Calculations on the reaction (O)2Zr(C5H5)(NMe2)* + H2O → (O)2Zr(C5H5)(OH)* + HNMe2 (co-reactant's ligand exchange; following O-H* + ZrCp(NMe2)3 → O-Zr(C5H5)(NMe2)2* + HNMe2 and then O-H* + O-Zr(C5H5)(NMe2)2* → (O)2Zr(C5H5)(NMe2)* + HNMe2; the grafted Zr is bonded to two O of the surface) on OH-covered a-SiO2 with 4.1 OH sites per nm² (simulation box cross-sectional area: 1.45 nm2) with r2SCAN+rVV10 (remark: one patch of a glass that a learned potential made; the reference surface relaxed to a lower form) yield a Hirshfeld partial charge of the reacting N at the TS of -0.21 e, a Hirshfeld partial charge of the reacting O at the TS of -0.30 e, a Hirshfeld partial charge of the reacting H at the TS of 0.08 e, an energy of the slab's highest occupied state with respect to vacuum after reaction and desorption of any gaseous byproduct of -6.37 eV and a post-reaction slab LUMO (vs. vacuum, any volatile product removed) of -1.40 eV.